Computed values

At the r2SCAN level, antipolar orthorhombic (Pbca) ZrO2 with N on 1.56% of the anion sites and Cl on 1.56% of the anion sites (Zr32O62NCl cell at its equilibrium lattice parameters) (remark: not checked against measurements) shows a short lattice constant of the pseudocubic cell of 5.065 angstrom, an intermediate edge length of the pseudocubic cell of 5.117 angstrom and a longest pseudocubic lattice parameter of 5.285 angstrom.